First-principles data

Calculations on MgSc₂Pd₃ [P4/mmm, #123] (at 2.5 GPa) with MS-PBEl yield a volume of 17.0 Å³/atom. Calculations on In₅AlP₂As₄ [R3, #146] with HSE06 hybrid DFT yield a volume of 26.5 Å³/atom. With r2SCAN meta-GGA, we obtain for Al₃P₂As [P3m1, #156] (+0.75% strain applied along the [1-100] axis) a volume of 21.3 Å³/atom. With GGA-PBEsol, we obtain for Ni₅Al₃ [Cmmm, #65] (under biaxial strain of +2% in the (100) plane) a volume of 11.4 Å³/atom. Calculations on Mo₂NiGa [F-43m, #216] with HSE06 hybrid DFT yield a volume of 14.1 Å³/atom. With PET-OMAD-S+D3(BJ) (machine-learned potential), we obtain for ZrOHI [R-3m, #166] a volume of 14.8 Å³/atom. With HSE06 hybrid DFT, we obtain for GeN [Pnnm] a volume of 14.5 Å³/atom. With MACE-MPA-0 (machine-learned potential), we obtain for Hf₂CO [P4/mmm, #123] a volume of 12.0 Å³/atom. Calculations on NbV₃C₄ [Pm-3m, #221] with GFN1-xTB (tight binding) yield a volume of 8.8 Å³/atom. With PET-MAD-S 1.6 (machine-learned potential), we obtain for LaLuV₂O₈ [I-4m2, #119] a volume of 13.9 Å³/atom. With HSE06 hybrid DFT, we obtain for InGaNBi [Pmn2₁, #31] a volume of 22.1 Å³/atom. With AM05, we obtain for RuRh [Pmmn, #59] a volume of 13.3 Å³/atom. With HSE06 hybrid DFT, we obtain for Cs₂KMoBrF₅ [I4mm, #107] (under biaxial strain of +1.5% in the (001) plane) a volume of 24.8 Å³/atom. With OFR2, we obtain for ordered Zr₀.₅Ti₀.₅N [R-3m, #166] a volume of 10.7 Å³/atom. Calculations on Ti₂PdSi₂ [Immm, #71] with GGA-PBEsol yield a volume of 14.7 Å³/atom. Calculations on BaHfAs₂O₈ [C2/m, #12] (at 16 GPa) with GGA-PBEsol yield a volume of 12.3 Å³/atom.